DFT results

Formula, Space group, System, Functional, Computed HOMO-LUMO energy gap ΔE_HL [eV]
α-WO3, P4/ncc, "Sc_W defect, 1 out of 8", DFT-PBEsol, 0.000
trigonal Mg2SiO4, P-3m1, "Pb_Si defect, 1 out of 4", vdW-DF2, 1.723
Cs2SrSn2Se4, C2/m, "neutral Se vacancy (3-fold site), 27-atom cell", DD-r²SCANH, 1.008
trigonal Hf2ZrS4Se2, P-3m1, "neutral Zr_i defect, 36 atoms/cell", DFT (LDA), 0.000